Simulation summary

Crystal	Space group	System	Theory	Remark	Result
trigonal HfMoSe4	P-3m1	-	rVV10	-	V/N 23.3 Å³ per atom
trigonal Pd2AuCuSn4	P-31m	-	r2SCAN meta-GGA	-	formation enthalpy -0.28 eV atom⁻¹
rhombohedral Ti7Ni6	R-3m	-	HISS	-	density of states within about 0.4 eV of the Fermi energy 0.830 states/eV per atom
triclinic MgGaF5	P-1	-	GGA-PBEsol	doubtful	hole effective mass m_h* harmonically averaged over directions 3.540 mₑ; isotropic Poisson ratio (VRH) 0.180
cubic SrCaOsH6	F-43m	-	MGGAC	doubtful	hole effective mass m_h* harmonically averaged over directions 7.093 mₑ
rhombohedral Cd6ZnS2Se5	R3m	-1.2% biaxial strain parallel to (0001)	GGA-PBEsol	-	electron effective mass 0.07 mₑ
La3Ru2Ge3	C2/m	-	PET-OMat-S (machine-learned potential)	-	compression modulus 68 GPa
tetragonal Ti3Cr2	I4/mmm	-	SevenNet-l3i5 (machine-learned potential)	-	polycrystalline shear modulus in the Voigt-Reuss-Hill approximation 14.02 GPa; E_VRH 40.86 GPa; elastic stiffness constant C11 214.1 GPa; elastic stiffness constant C12 127.5 GPa; elastic stiffness constant C13 125.6 GPa; elastic stiffness constant C33 237.5 GPa